Computed values

| Compound | Symmetry | Method | Cell volume per atom [Å3/atom] |
|---|---|---|---|
| Mg2HgO3 | P2/m | DFT-r2SCAN | 11 |